{"compound": "Ag3 Al3 Cu2", "space_group": "P3m1", "method": "hybrid DFT (HSE06)", "average DOS within approximately ±0.2 eV of the Fermi level [states/eV per atom]": 0.223}
{"compound": "Ca1 Se4 Y2", "space_group": "Imma", "system": "(110) surface, 8.7 Å film", "method": "MS1", "remark": "doubtful: it includes the strain energy of another functional's geometry", "E_surf [J/m^2]": 0.4}